When an isolated sheet of GST-124 (GeSb2Te4) is calculated with LDA (remark: doubtful), the EA is 4.22 eV.

We ran r²SCAN on an isolated sheet of HgGeSe2 (parallel-stacked bilayer, Se on top of Se) (remark: doubtful: the smearing may have much effect on the result) and found that its EA is 5.71 eV.